Computed values

At the PBE0-D3(BJ)//ωB97X-D3(BJ) level, gaseous GaCl(OiPr) (name: chloro(isopropoxo)gallium) (remark: not checked against measurements; the ion is at best metastable) shows an adiabatic ionization potential of 7.46 eV. At the ωB97M-V//ωB97X-D3(BJ) level, gaseous Ta(SiH3)Cl3 (name: trichloro(silyl)tantalum) (remark: not checked against measurements) shows an adiabatic ionization potential of 7.19 eV. According to ωB97M-V//ωB97X-D3(BJ), gaseous Ge(Me-amd) (name: (N,N'-dimethylacetamidinato)germanium) (remark: not checked against measurements) has an adiabatic ionization potential of 5.61 eV. At the ωB97M-V//ωB97X-D3(BJ) level, gaseous BiMe (name: methylbismuth) (remark: may be wrong, to judge by measurements) shows an adiabatic ionization potential of 7.40 eV. At the r2SCAN-D4//ωB97X-D3(BJ) level, gaseous HCS (name: thioformyl radical) shows an adiabatic ionization potential of 7.84 eV. At the ωB97M-V//ωB97X-D3(BJ) level, gaseous InCl(OtBu) (name: (tert-butoxo)chloroindium) (remark: not checked against measurements; the ion is at best metastable) shows an adiabatic ionization potential of 7.39 eV. According to r2SCAN-D4//ωB97X-D3(BJ), gaseous LaCp (name: (cyclopentadienyl)lanthanum) (remark: not checked against measurements; a ground state's spin is unsure) has an adiabatic ionization potential of 4.87 eV, a vertical EA of 0.59 eV and an adiabatic electron affinity of 0.62 eV. According to ωB97M-V//ωB97X-D3(BJ), gaseous Zn(NC4H8) (name: (pyrrolidino)zinc) (remark: not checked against measurements) has an adiabatic ionization potential of 7.02 eV. At the ωB97M-V//ωB97X-D3(BJ) level, gaseous TiClBr (name: bromochlorotitanium) (remark: not checked against measurements) shows an adiabatic ionization potential of 8.12 eV and a vertical EA of 1.41 eV. At the r2SCAN-D4//ωB97X-D3(BJ) level, gaseous TiCl3(NEt2) (name: trichloro(diethylamido)titanium) (remark: not checked against measurements; the ion is at best metastable) shows an adiabatic ionization potential of 8.30 eV. According to ωB97M-V//ωB97X-D3(BJ), gaseous C2F5 (name: pentafluoroethyl radical) has an adiabatic ionization potential of 9.14 eV and an adiabatic electron affinity of 1.94 eV. According to ωB97M-V//ωB97X-D3(BJ), gaseous CH3CHOC(O)CH3 (remark: not checked against measurements) has an adiabatic ionization potential of 6.57 eV. According to ωB97M-V//ωB97X-D3(BJ), gaseous WF5(OiPr) (name: pentafluoro(isopropoxo)tungsten) (remark: not checked against measurements; the ion is at best metastable) has an adiabatic ionization potential of 10.57 eV. According to ωB97M-V//ωB97X-D3(BJ), gaseous CH3SO3 (remark: not checked against measurements) has an AIE (cation rearranges) of 8.56 eV. According to r2SCAN-D4//ωB97X-D3(BJ), gaseous SiF3I (name: trifluoroiodosilane) has an adiabatic ionization potential of 10.29 eV. At the ωB97M-V//ωB97X-D3(BJ) level, gaseous Mo(CO)4(PH3) (name: tetracarbonyl(phosphine)molybdenum) (remark: not checked against measurements; far from the other functionals) shows an adiabatic ionization potential of 7.34 eV. At the PBE0-D3(BJ)//ωB97X-D3(BJ) level, gaseous Ni(CNMe) (name: (methyl isocyanide)nickel) (remark: not checked against measurements) shows an adiabatic ionization potential of 5.89 eV. According to ωB97M-V//ωB97X-D3(BJ), gaseous MoCl5 (name: molybdenum pentachloride) (remark: not checked against measurements) has an adiabatic ionization potential of 9.47 eV, a vertical EA of 3.99 eV, an adiabatic electron affinity of 4.39 eV and an E(neutral) − E(anion) at the anion's equilibrium geometry of 4.55 eV. According to ωB97M-V//ωB97X-D3(BJ), gaseous IrOCl2 (name: dichlorooxoiridium) (remark: not checked against measurements) has an adiabatic ionization potential of 9.81 eV, an adiabatic electron affinity of 2.89 eV and an E(neutral) − E(anion) at the anion's equilibrium geometry of 3.50 eV. At the ωB97M-V//ωB97X-D3(BJ) level, gaseous SnF3(NCMe) (name: (acetonitrile)trifluorotin) (remark: not checked against measurements) shows an adiabatic ionization potential of 7.38 eV. At the CCSD(T)//ωB97X-D3(BJ) level, gaseous AlCl(NH2)2 (name: diamidochloroaluminium) (remark: not checked against measurements) shows an adiabatic ionization potential of 9.50 eV. According to r2SCAN-D4//ωB97X-D3(BJ), gaseous BFI2 (name: fluorodiiodoborane) (remark: not checked against measurements) has an AIE (cation rearranges) of 9.37 eV, an adiabatic electron affinity of 1.07 eV and an E(neutral) − E(anion) at the anion's equilibrium geometry of 2.17 eV. At the ωB97M-V//ωB97X-D3(BJ) level, gaseous MnO2F (name: fluorodioxomanganese) (remark: not checked against measurements; unsure, as CCSD(T) disagrees; a ground state's spin is unsure; spin-contaminated) shows an AIE (cation rearranges) of 9.30 eV. At the PBE0-D3(BJ)//ωB97X-D3(BJ) level, gaseous WI5 (name: tungsten pentaiodide) (remark: not checked against measurements; a ground state's spin is unsure; the ion may have a lower form) shows an adiabatic ionization potential of 7.81 eV.